DFT results

Within r²SCAN+rVV10, MoLiRbO4 (Cc) is found to have a net magnetic moment μ of 0.00 μB/atom.
Within DFT (r2SCAN), Sn4Fe (Cmme) is found to have a net magnetic moment μ of 0.00 μB/atom.
U2V2O11 (P21/c) was studied in DFT (r2SCAN), where its net magnetic moment μ equals 0.00 μB/atom.
Within r²SCAN+rVV10, GaFeMn4 (C2/m) is found to have a net magnetic moment μ of 0.00 μB/atom.
Within DFT (r2SCAN), Pt2Mo-type Ni2Mo is found to have a net magnetic moment μ of 0.00 μB/atom.
GaBaN (C2/m) was studied in r²SCAN+rVV10, where its net magnetic moment μ equals 0.00 μB/atom.
Within DFT (r2SCAN), GaNiSm (Pnma) (remark: 4f moments left out) is found to have a net magnetic moment μ of 0.00 μB/atom.
Within DFT (r2SCAN), Bi3Sb (R3m) is found to have a net magnetic moment μ of 0.00 μB/atom.